With r2SCAN, we obtain for Ba replacing Y in YAP (YAlO3) (1-in-8 replacement) a lattice parameter along the a axis of 5.334 Å, a unit-cell parameter b of 7.432 Å, a lattice parameter c of 5.239 Å, a doped-site bond distance d_avg, averaged over the 8 nearest neighbours of 2.614 Å and a per-atom volume change ΔV/V0 of 2.027 %.